{"compound": "(110)-oriented CrCs4Te4 surface", "space_group": "I-42m", "system": "21.2 Å thick", "method": "DFT-r2SCAN", "calculated energy band gap [eV]": 0.7}
{"compound": "Ga2FeY8", "space_group": "C2/m", "method": "DFT-HSE06", "calculated energy band gap [eV]": 0.0}
{"compound": "Pd3PtTe5Se3", "space_group": "P1", "method": "OFR2", "calculated energy band gap [eV]": 0.0}
{"compound": "SrTeO4", "space_group": "P2/c", "system": "(010) surface, 12.1 Å film", "method": "BEEF-vdW", "calculated energy band gap [eV]": 1.7}
{"compound": "(001)-oriented RhCu2Se4 surface", "space_group": "P2/m", "system": "11.4 Å thick", "method": "DFT-HSE06", "calculated energy band gap [eV]": 0.0}
{"compound": "CaYAuSn", "space_group": "F-43m", "method": "DFT-r2SCAN", "calculated energy band gap [eV]": 0.0}
{"compound": "YAgAl", "space_group": "P-6m2", "method": "DFT-HSE06", "calculated energy band gap [eV]": 0.0}
{"compound": "RbMnCl3", "space_group": "P4/mbm", "method": "GW (G₀W₀@HSE06)", "remark": "not the ground state", "calculated energy band gap [eV]": 4.8}
{"compound": "Y2CF2", "system": "thin (11-20)-oriented layer, film thickness ~7 Å, plane indexed on the ordered lattice, Sc replacing the outermost Y atoms", "method": "HSEsol", "calculated energy band gap [eV]": 2.5}
{"compound": "Sc2YGa2InN6", "space_group": "Amm2", "method": "DFT-HSE06", "calculated energy band gap [eV]": 1.0}
{"compound": "Sc4RuZn", "space_group": "P4/mmm", "method": "DFT-r2SCAN", "calculated energy band gap [eV]": 0.0}
{"compound": "Ag3AuIn8", "space_group": "Ibam", "method": "DFT (LDA)", "calculated energy band gap [eV]": 0.0}
{"compound": "Hf2Pd2Au", "system": "(001) film, about 10 Å thick (on the ordered crystal's own axes), with Ag for the outermost Au", "method": "HISS", "calculated energy band gap [eV]": 0.0}
{"compound": "Te2Se", "space_group": "R3m", "system": "two-dimensional structure, 1-layer slab", "method": "HSEsol", "calculated energy band gap [eV]": 1.1}
{"compound": "As3SeS2Cl3", "space_group": "R3", "method": "HSE06+D3(BJ)", "calculated energy band gap [eV]": 1.9}
{"compound": "AgYSe2", "space_group": "P2/m", "method": "DFT-HSE06", "calculated energy band gap [eV]": 2.4}